Within DFT-PBEsol, a neutral I vacancy (site 2 of 5) in Cs2Hg3I8 (space group Cm) (26-atom supercell, referenced to the pure elements) is found to have an E_form of 1.91 eV.
Within DFT (LDA), InAl2Ga2Sb5 (space group Imm2) is found to have a formation enthalpy of -0.13 eV/atom.
Within LAK, a neutral K vacancy in RbKNaSb (space group F-43m) (32-atom supercell) (remark: doubtful) is found to have a total magnetization of the cell of 1 μ_B.
A neutral Pd vacancy (next to 6 Cu and 6 Pd) in Pd5Cu4 (space group I4/mmm) (supercell of 27 atoms, under copper-rich conditions) was studied in MACE-MPA-0 (machine-learned potential), where its E_form equals 1.07 eV.
CsTiTe2 (space group C2/c) was studied in DFT-r2SCAN (remark: doubtful), where its CBM effective mass equals 1.77 mₑ.
Within DFT-HSE06, the VNiGa(11-20) surface (space group P-6m2) (4.1 Å thick) is found to have a DOS near EF (about ±0.2 eV) of 0.890 states/eV per atom.
A substitutional B impurity at the C site (site 3 of 3) in Cu2C3S3 (space group P-1) (1 of 12 replaced) was studied in r2SCAN+rVV10 (remark: doubtful: it includes the strain energy of another functional's geometry), where its energy of substitution equals -0.26 eV.
Lu3ScHfN4 (space group Cm) was studied in OFR2 (remark: doubtful: it includes the strain energy of another functional's geometry), where its formation enthalpy equals -1.81 eV/atom.
Within DFT-PBEsol, the (11-20) surface of Mg2Cd3Se3Te2 (space group R3m) (4.4 Å film) is found to have a surface formation energy of 0.29 J m⁻².
Zr substituting for Cu in stannite Cu2ZnSiTe4 (space group I-42m) (1 in 10) was studied in DFT-PBEsol (remark: doubtful), where its total magnetization of the cell equals 0.243 μ_B and its maximum site-projected spin moment equals 0.065 μ_B.
Nb2V2CN3 (space group P3m1) was studied in DFT-PBEsol, where its DOS near EF (about ±0.2 eV) equals 0.420 states/eV per atom, its modulus of rigidity (Hill average) equals 184.8 GPa, its Young's modulus E in the Hill approximation equals 467.0 GPa, its c11 equals 590.7 GPa, its c12 equals 202.8 GPa and its c13 equals 175.5 GPa.
Within r2SCAN+D3(BJ)-ATM, InGeS3 (space group C2/m) is found to have a formation enthalpy of -0.55 eV/atom.
A neutral Ti-on-K antisite (site 1 of 2) in K3TiTa2O9 (space group P-3m1) (30-atom cell, from the pure elements) was studied in DFT-r2SCAN, where its E_form equals -4.10 eV.
Within DFT-r2SCAN, the Zr3Mn2Zn(1 1 0) surface (space group P4/mmm) (9.0 Å thick) is found to have a magnetization M of 0.44 μ_B/atom.
Within DFT-HSE06, Ga substituting for Mn in MnIn2GeO6 (space group R3) (1 in 4) (remark: doubtful: the moment doesn't fit the electron count, so bands are partly filled on this k-mesh) is found to have a calculated maximum gap around the Fermi energy of 1.363 eV, a calculated occupied-unoccupied gap of 0.000 eV, a total magnetization of the cell of 15 μ_B and a maximum site-projected spin moment of 4.568 μ_B.
the Nb2VMo(1 1 0) surface (space group Fm-3m) (6.7 Å thick) was studied in DFT-r2SCAN, where its DOS near EF (about ±0.2 eV) equals 1.234 states/eV per atom.